Calculated properties

## the reaction Si2H6* + F* → SiH3SiH2* + HF* on Mo(110) precovered with 7.1 F per nm², 1.12 nm² cell
harmonic transition-state theory on RPBE//rev-vdW-DF2 results
remark: the layer rearranges into a higher form than its reference, and a lower one may exist; an adsorbed state may be short-lived; an adsorbate has partly split; the barrier may be far too high, as the path may not begin at the reactant's lowest pose
log10(k$_{rev}$/s⁻¹) at 300 °C, per site at unit coverages: 0.5

## splitting of N$_2$H$_4$* into 2 NH$_2$* on the iridium (111) facet bearing an acetylacetonate (acac) adlayer of 3.1 ligands per nm², 1.61 nm² cell, acac: acetylacetonate
harmonic transition-state theory on r2SCAN+rVV10//rev-vdW-DF2 results
remark: the same calculation in rev-vdW-DF2 missed its lab check on clean surfaces' barriers; the layer rearranges into a lower form than its reference; the layer has a lower arrangement that the search missed; the search may have missed a lower arrangement of the layer
log10(k$_{rev}$/s⁻¹) at 300 °C, per site at unit coverages: 8.4

## reaction Ru(cymene)(chd)* → Ru(chd)* + cymene* on Ru(10-11), chd: 1,3-cyclohexadiene, cymene: p-cymene
harmonic transition-state theory on r2SCAN+rVV10//rev-vdW-DF2 results
remark: the same calculation in rev-vdW-DF2 missed its lab check on barriers; an adsorbate's ring lies on the surface, and has nearly left its metal; the program warned about an electronic state; the path may rise further; only an estimate, as no saddle converged
log10(k$_{rev}$/s⁻¹) at 300 °C, per site at unit coverages: -31.5

## dissociation of adsorbed SiH$_2$Cl$_2$ into adsorbed SiH$_2$Cl and Cl on CO-precovered Ni/Si-terminated NiSi(111) (8.6 CO/nm²), 1.16 nm² cell
harmonic transition-state theory on rev-vdW-DF2 results
remark: this method missed its lab check on clean surfaces' barriers; the surface itself rearranges; the layer rearranges into a higher form than its reference, and a lower one may exist; the barrier may be too high, as the path starts above the reactants' lowest state
log10(k$_{rev}$/s⁻¹) at 300 °C, per site at unit coverages: -15.6

## SiH$_3$Cl* → SiH$_3$* + Cl*, Co/Si-terminated CoSi(100), 1.3 iPr-amd nm⁻² precoverage, 1.56 nm² cell, iPr-amd: N,N'-diisopropylacetamidinate
harmonic transition-state theory on optB88-vdW//rev-vdW-DF2 results
remark: the same calculation in rev-vdW-DF2 missed its lab check on clean surfaces' barriers; the barrier may be too high, as the path starts above the reactants' lowest state
log10(k$_{rev}$/s⁻¹) at 300 °C, per site at unit coverages: 5.7
log10 γ (reaction probability per gas-phase collision with the surface, no blocking by the layer, 300 °C): 0.0

## the reaction H2O2* → OOH* + H* on Rh(111) precovered with 1.9 (MeCp) per nm², 1.57 nm² cell
harmonic transition-state theory on r2SCAN+rVV10//rev-vdW-DF2 results
remark: the same calculation in rev-vdW-DF2 missed its lab check on clean surfaces' barriers; an adsorbed state may be short-lived; the slab's lower magnetic state isn't used
log10(k$_{rev}$/s⁻¹) at 300 °C, per site at unit coverages: 5.0

## CCCC(CF)O* dissociating to CCCC(C)O* + F* on Al/Cu-terminated θ-CuAl$_2$(101)
harmonic transition-state theory on RPBE//rev-vdW-DF2 results
remark: a lower minimum than the products' lies just after the saddle; the barrier may be far too high, as the top wasn't joined to the reactant; no saddle, as the path falls straight to the products
log10(k$_{rev}$/s⁻¹) at 300 °C, per site at unit coverages: -9.6

## dissociation of adsorbed CH$_2$CHCH into adsorbed CH$_2$CCH and H on Al(CH$_3$)-precovered Al/Rh-terminated RhAl(110) (5.9 Al(CH$_3$)/nm²), 1.01 nm² cell
harmonic transition-state theory on RPBE//rev-vdW-DF2 results
remark: an adsorbed state may be short-lived; the barrier may be far too high, as the path may not begin at the reactant's lowest pose; the layer rearranges into a higher form than its reference, and a lower one may exist; only an estimate, as no saddle converged
log10(k$_{rev}$/s⁻¹) at 300 °C, per site at unit coverages: 6.7